First-principles data

1. RhCuGa2(100) (space group P2_1, #4): r2SCAN+rVV10 surface energy 1.39 J/m²
2. YBiThTe2 (space group R3m, #160): r2SCAN+D4 formation energy -1.25 eV per atom
3. dhcp La (space group P63/mmc): r2SCAN+rVV10 elongation of the equilibrium shape 1.01, flatness of the equilibrium shape 1, share of the equilibrium shape on its main form of face 41 %, mean surface energy of the equilibrium shape 0.91 J/m², formation energy of a 5 nm particle 0.256 eV per atom, sphericity of the equilibrium shape 0.96
4. Dy2NF2 (space group P-3m1, #164): r2SCAN+rVV10 (remark: 4f moments left out) magnetic moment 0.00 μB per atom
5. CsBeSi3P5 (space group C2/c, #15): r²SCAN density 2.96 g/cm³, energy above competing phases 4 meV/atom, cohesive energy 3.99 eV/atom
6. Zn3As2S2(103) (space group I4_1/amd, #141): r2SCAN+rVV10 work function 5.11 eV
7. C-type neodymium sesquioxide(111): r²SCAN (remark: 4f levels left out) ionization energy 5.31 eV
8. Sm3Y2Pt2Pb (space group P-42m, #111): r²SCAN volume 27.0 Å³ per atom